CaCu<sub>3</sub>Ga<sub>2</sub>Sb<sub>2</sub>O<sub>12</sub> (Pn-3) by DFT (r2SCAN) → Ca RMS displacement per axis at 298 K 0.085 angstrom, Cu RMS displacement per axis at 298 K 0.066 angstrom, Ga RMS displacement per axis at 298 K 0.058 angstrom, Sb RMS displacement per axis at 298 K 0.049 angstrom, O RMS displacement per axis at 298 K 0.073 angstrom
GaCrSe3 (Cmc21) by r²SCAN+rVV10 → Ga RMS displacement per axis at 298 K 0.101 angstrom, Cr RMS displacement per axis at 298 K 0.086 angstrom, Se RMS displacement per axis at 298 K 0.094 angstrom